First-principles data

[r2SCAN meta-GGA] CdTi4P4S (space group I4/mmm): density of states within about 0.2 eV of the Fermi energy = 0.703 states/eV per atom
[SCAN] orthorhombic Sn1 Ta2 Zn1 (space group Pmmm): density of states within about 0.2 eV of the Fermi energy = 0.496 states/eV per atom
[DFT (PBEsol)] Fe2STe, sheet, +4.8% uniaxial strain in its plane, at right angles to a shortest lattice vector, other dimensions held: density of states within about 0.2 eV of the Fermi energy = 0.669 states/eV per atom
[DFT-LDA] tetragonal Fe2 Mn1 Pd3 (space group P4/mmm): density of states within about 0.2 eV of the Fermi energy = 0.732 states/eV per atom, degree of spin polarisation around EF = -55.16 %, maximum local spin moment = 3.460 μB